Calculated properties

- P42/mnm CoGa3(001) on P63mc CdS(10-10): r²SCAN+rVV10 with HSE06 band edges (remark: this method failed a lab check: a barrier's change between two metals on one substrate) electron barrier 0.136 eV, hole barrier 2.05 eV
- Zr₅Ge₃(101̄0) contact to Ag₂SO₄(011): r²SCAN+rVV10 with HSE06 band edges (remark: this method failed a lab check: a barrier's change between two metals on one substrate) electron barrier 0.152 eV, hole barrier 3.01 eV
- Cu(100) contact to GaAs(100): r²SCAN+rVV10 with HSE06 band edges (remark: this method failed a lab check: a barrier's change between two metals on one substrate) electron barrier 1.03 eV, hole barrier 0.272 eV; vs measured: Cu on GaAs: Schottky barrier for electrons = 0.82 eV (300 K, n-type), Schottky barrier for holes = 0.45 eV (single crystal, (100) face, p-type, I-V)
- Tm contact on GaSb(100): r²SCAN with HSE06 band edges (remark: this method failed a lab check: a barrier's change between two contacts on one III–V crystal; this method failed a lab check: a barrier's change between two nitrides or other such compounds on Si or Ge; 4f levels left out) electron barrier -0.0700 eV, hole barrier 0.607 eV
- Pd(111) contact to ZnF₂(101): r²SCAN+rVV10 with HSE06 band edges (remark: this method failed a lab check: a barrier's change between two metals on one substrate) electron barrier 2.22 eV, hole barrier 3.93 eV
- MnPd(001) contact to rhombohedral CuAlO₂(011̄2): r²SCAN+rVV10 with HSE06 band edges (remark: this method failed a lab check: a barrier's change between two metals on one substrate) electron barrier 1.03 eV, hole barrier 2.47 eV
- Al(111) contact to ML MoTe₂: r²SCAN+rVV10 with HSE06 band edges (remark: this method failed a lab check: a barrier's change between two contacts, against spectra) electron barrier 0.448 eV, hole barrier 0.928 eV
- LaRu₂(110) contact to ZnSnF₆(011̄2): r²SCAN+rVV10 with HSE06 band edges (remark: this method failed a lab check: a barrier's change between two metals on one substrate) electron barrier 0.302 eV, hole barrier 6.02 eV